Calculated properties

## amorphous Ga-Zn oxide (Ga:Zn = 5:1), Ga atom (bonded to 4 O; 2.37 Å from the defect) at two interstitial H from a split H2 (charge 0; as one H on metal and a hydroxyl; the metals nearest to either H are Ga at 1.6 Å, Ga at 2.4 Å, Ga at 2.5 Å, Zn at 2.8 Å and Ga at 3.0 Å)
HSE06 on r²SCAN geometries results
remark: such values missed their lab check; a learned potential made the glass
quadrupole interaction constant C_Q of the ⁷¹Ga nucleus: 12.4 MHz

## bare β-Ga2O3(010), F atom (bonded to Mo; F-Mo 1.86 Å) of intact adsorbed MoF6, coverage 0.73 per nm²
r²SCAN on r²SCAN+rVV10 geometries results
remark: the surface is metastable, as it has a lower form; partly dissociated, with a bond stretched by over 18%; at best metastable, as a reacted form is lower; a bond of the surface opens; less sure, as electrons probably drifted into a level that the hole pulls down
Bader charge of F with the core hole (hole charge included): 0.05 e
extra electrons in the adsorbate's Bader volumes with the core hole relative to the ground state (overestimate of charge transfer): 0.40

## CH₃ adsorbate on Al-terminated Al₃Ta(110) bearing 17.9 Ta atoms nm⁻², lateral cell area: 1.4 nm²
RPBE//rev-vdW-DF2 results
remark: the same calculation in rev-vdW-DF2 missed its lab check on clean surfaces
adsorption energy E_ads (negative = bound): -2.67 eV
adsorption energy relative to that on the clean surface (positive = destabilized): -0.88 eV

## the reaction Al(C2H5)F* → Al(C2H5)* + F* on Al/Ru-terminated RuAl(110)
RPBE//rev-vdW-DF2 results
remark: this method puts whole depositions too far uphill
reaction energy relative to isolated adsorbed species, without coadsorbate interactions: 0.46 eV

## α-cristobalite SiO₂(101) at a surface fluorine density of 4.9 nm⁻², ligand transfer F* + B(OCH3)3 → OCH3* + BF(OCH3)2, which hands OCH3 to a top Si atom (originally bonded to 3 O and 1 F), A = 1.63 nm² per surface cell
ωB97M-V//r²SCAN+rVV10 with a CCSD(T) cluster correction results
remark: r2SCAN+rVV10 missed its lab check on barriers
Ea from the adsorbed state: 0.85 eV
relative energy of the transition state, with the separated reactants as zero: 0.44 eV
Ea,rev (from the adsorbed products): 0.77 eV
largest cumulative energy rise from any state to a later one on the reaction and desorption pathway: 0.85 eV

## ordered Hf₀.₅Zr₀.₅O₂ (space group Pc), substitutional antimony on the hafnium site, spin-polarized, total moment 0 μB at charge state -3 and 1 μB at charge state -4, not the lowest-energy structure but a metastable one at charge state -4
DD-r²SCAN results
remark: one charge is never the lowest (negative U); the same atoms are lower as another defect; such values missed their lab check
Franck–Condon shift dFC in charge state -3, from the geometry of charge state -4: 1.61 eV
mean number of phonons emitted (Huang–Rhys factor) on relaxing in charge state -3 from the charge -4 geometry: 52
accepting-mode phonon energy ħΩ for charge state -3, along the -3/-4 configuration coordinate: 27 meV
accepting-mode phonon energy ħΩ for charge state -4, along the -3/-4 configuration coordinate: 26 meV

## As-doped 2H-MoTe₂ (P63/mmc, 6.25% of Te sites substituted, 1.6×10²¹ cm⁻³), layered bulk, neutral dopants in a periodic supercell, undoped r2SCAN+rVV10 lattice parameters, without SOC
r²SCAN on r²SCAN+rVV10 geometries results
remark: not checked against measurements; its carriers are neither clearly free nor bound
ΔEC on doping (host-core aligned): 0.075 eV
retained spectral weight at the conduction band minimum (CBM): 93 %
fraction of the conduction band edge state on arsenic: 0.5 %

## TiAlN2 (space group I41/amd), added Mo atom, an ordered alloy, having taken the site of one Al, which it pushed off
r2SCAN meta-GGA results
QTAIM atomic charge q(Mo): 1.27 e
Mo magnetic moment: 0 μB
defect relaxation volume: 23.7 Å³
nearest Mo–N separation: 2.11 Å
nearest Mo–Ti separation: 2.54 Å

## a-InGaZnO₄ (cooling rate 3 K/ps), O atom (neighbours Ga at 1.87 Å (which has 4 O), Zn at 1.97 Å (4 O), Zn at 2.00 Å (4 O), In at 2.20 Å (6 O)), non-defective cell, melt-quench realization 7, spectrum broadened by 1 eV, photon energies calibrated using the experimental ZnO peak
r²SCAN with half a core hole results
remark: such values missed their lab check; a learned potential made the glass
O K-edge absorption onset at a cross section of 0.25 Mb: 532.94 eV
spectral centroid Ec of the oxygen K-edge absorption in the range 528 to 548 eV: 538.99 eV
O K-edge XAS peak position (1st of 3 peaks): 535.1 eV
energy of the 2nd of 3 peaks in the O K-edge XANES: 538.8 eV
O K-edge photoabsorption peak location (no. 3 of 3): 545.0 eV

## bare AlN(10-10), I atom (bonded to Si, and to Al of the surface) of intact adsorbed SiH2I2, coverage 1.08 per nm²
HSE06 ΔSCF on r²SCAN+rVV10 geometries results
remark: not checked against measurements; at best metastable, as a reacted form is lower
ΔBE(I 3d5/2) vs. I bonded to Si in SiH₂I₂(g): -1.78 eV

## vacant arsenic site near the boundary between the HfO₂ overlayer and indium-terminated InAs(001), at 8.1 Å into InAs off interface 1, the cation-terminated InAs (001) upper face bordering HfO₂, with bonds to 4 In
HSE06 hybrid DFT results
remark: one site in one model; one charge is only metastable; this method missed its lab check
vertical charge transition level above the InAs VBM (charge -1 → -2): 1.31 eV
energy gained by relaxing the defect in charge state -2 from the geometry of charge state -1: 0.13 eV
vertical charge transition level above the InAs VBM (charge -2 → -1): 1.03 eV
energy gained by relaxing the defect in charge state -1 from the geometry of charge state -2: 0.15 eV
configuration coordinate displacement ΔQ for the -1/-2 transition: 3.8 amu^½ Å

## p(2×2) asymmetric-dimer phase of clean Si₀.₅Ge₀.₅(100), Ti atom (in Cl3Ti; bonded to 3 Cl, and to 2 Ge and 2 Si of the surface) of reacted TiCl4 (split into Cl3Ti (on Ge and Si) and Cl (on Si)), surface coverage 0.82 nm⁻²
r²SCAN ΔSCF on r²SCAN+rVV10 geometries results
remark: not checked against measurements; one random arrangement of the alloy; other products may be lower; less sure, as electrons probably drifted into a level that the hole pulls down; less sure for a transition metal in a compound
Ti 2p3/2 binding energy shift relative to Ti bonded to 4 Cl in gas-phase TiCl₄: -4.31 eV
screening contribution to the Ti 2p3/2 binding energy shift with respect to Ti bound to 4 Cl atoms in gaseous TiCl₄: -3.50 eV

## Cl transfer to the surface, SiCl₃OC(CH₃)(CHC(CH₃)(O))* → SiCl₂OC(CH₃)(CHC(CH₃)(O))* + Cl*, on Co/Si-terminated CoSi₂(110)
rev-vdW-DF2 results
remark: not checked against measurements; a lower, chelated state may have been missed
reaction energy relative to isolated adsorbed species, without coadsorbate interactions: -0.86 eV

## F-terminated amorphous Al₂O₃ (7.2 F nm⁻²), surface Al atom (bonded to F and 2 O, and to C of the adsorbate; 1.1 Å below the adsorbate-free surface's top heavy atom) beside reacted CF2 (split into CF (on Al and O) and F (on Al)), surface coverage 0.90 nm⁻²
PBEsol ΔSCF on r²SCAN+rVV10 geometries results
remark: its lab check passed, but had no case like this; one small patch, and a learned potential made the glass; the surface is metastable, as it has a lower form; its calibration, in a metal, may not carry over; other products may be lower
Al 2p3/2 BE (vs. E_vac of the adsorbate-free surface, one-point calibration to experiment): 80.33 eV

## clean Ge(100)-p(2×2) with buckled dimers, N atom (bonded to 2 C and Ti; one of 2 alike) of intact adsorbed Ti(NMe2)4, surface coverage 0.78 nm⁻²
PBEsol ΔSCF on r²SCAN+rVV10 geometries results
remark: its lab check passed, but had no case like this; less sure, as electrons probably drifted into a level that the hole pulls down
N 1s BE (vs. E_vac of the adsorbate-free surface, one-point calibration to experiment): 403.08 eV

## isolated vanadium adatom on Ru(0001) at full hydrogen coverage of the fcc hollows
rev-vdW-DF2 results
remark: the same calculation in r2SCAN+rVV10 missed its lab check on metal adatoms
E_ads (vs. isolated atom, negative = bound): -4.491 eV

## the gas-phase reaction CHCCHCCO → CHCCHC + CO
rev-vdW-DF2//PBE0-D3(BJ) results
remark: not checked against measurements; a species has a lower, rearranged form
enthalpy change for the reaction at 298 K: 424.2 kJ/mol

## SiMe4 adsorbed on bare bixbyite Y2O3(111), coverage 0.52 per nm², intact
r²SCAN+rVV10 results
net charge of the adsorbed species by Bader partitioning: -0.04 e
VL shift upon adsorption: -0.29 eV

## TiO₂ (amorphous), reaction Ti-O + CH3OH → Ti-OCH3 + H-O of one molecule with one Ti-O bond, single 2.08 Å bond picked for low TS energy, attacked Ti 5-fold coordinated by O, leaving O 2-fold coordinated by Ti, bond angle at that O 143°
transition-state theory on r²SCAN+rVV10 results
remark: not checked against measurements; a learned potential made the glass; other bonds change too; the search is unsure in glasses with a metal; the attacked bond doesn't fully break; no tunnelling or back reaction
base-10 logarithm of the unimolecular rate constant in s⁻¹ for reaction of the pre-reactive complex at 400 °C: 12.1
lg r at 400 °C (reaction frequency r per bond in s⁻¹, gas uptake equilibrated at 1 bar): 2.6
base-10 logarithm of the unimolecular rate constant in s⁻¹ for reaction of the pre-reactive complex at 900 °C: 12.4
lg r at 900 °C (reaction frequency r per bond in s⁻¹, gas uptake equilibrated at 1 bar): 3.0

## Pb diffusion in bulk fcc Rh
RPBE results
remark: the same calculation in r2SCAN missed its lab check
migration energy of the Pb–vacancy pair on Rh sites: 1.80 eV

## a-In₂O₃, O atom (bonded to 4 In at 2.10 to 2.30 Å) (the higher in coupling of 2 such), pristine structure from quench run 5
r2SCAN meta-GGA results
remark: such values missed their lab check; a learned potential made the glass
¹⁷O quadrupole coupling C_Q (eQV_zz/h): -1.69 MHz
EFG asymmetry parameter η: 0.65

## shorted metal-ferroelectric-metal structure of Pca2_1 Hf₀.₅Zr₀.₅O₂(001) with Ti-terminated TiB₂(0001) as top and bottom electrodes, single-domain ordered-alloy film of 8 cation layers, abrupt interfaces, AlB₂-type TiB₂ coherently strained to the film, cubic fluorite as the polarization reference
RPBE on r²SCAN+rVV10 geometries results
remark: the same calculation in r2SCAN+rVV10 missed its lab check; a band edge is near the Fermi level in r2SCAN+rVV10, so carriers may spill into the film; electrons in the film probably pin an interface's barrier; includes any change in the interface's bonding
ΔΦB for electrons (P away from electrode − P toward electrode): 0.64 eV

## Si-N bond breaking in silicon nitride (modeled by the cluster Si(NH₂)(OH)₂-N(SiH₃)₂) by an aqueous etchant of HF plus H₃PO₄, explicit solvation by 3 extra waters, 1 molar etchant in preassociated form, associative channel
B3LYP-D4/C-PCM results
remark: this method missed its lab check; probably overstates the barrier, as another protonated group would leave first; ωB97M-V's Si-N barriers are far below those from measured etch rates
ΔG at 25 °C from the lower to the upper of the two points defining the ωB97M-V barrier: 11.0 kJ/mol

## vapor-phase ligand metathesis of RhH₂F₄ with AlH₃ giving RhH₃F₃ and AlH₂F
ωB97X-D3(BJ) results
remark: a species has a lower, rearranged form; a species is a high-lying quartet, not what would really form
length of the reacting Rh–F bond in the first reactant: 1.81 Å
first-reactant Mayer bond order for the Rh–F bond that undergoes reaction: 0.91
q(Rh) (Hirshfeld, reactant 1): 0.77 e